* amorphous mixed oxide of indium, gallium and zinc in the atomic proportions 1:1:2, Ga atom (bonded to 4 O; 3.77 Å from the defect) at an O vacancy with one H 2.2 Å away (charge -1; as H on metal; the missing O was bonded to 2 Ga and 1 Zn; the metals nearest to the vacant site are Ga at 1.6 Å, Zn at 1.7 Å, Ga at 2.7 Å, Zn at 3.1 Å and Zn at 3.2 Å): r2SCAN (remark: such values missed their lab check; a learned potential made the glass; metals trap two of the electrons, and in HSE06 such forms are almost never as stable as charge +1; includes a lasting rearrangement of the glass) C_Q(⁷¹Ga) 29.4 MHz, quadrupole asymmetry parameter η 0.21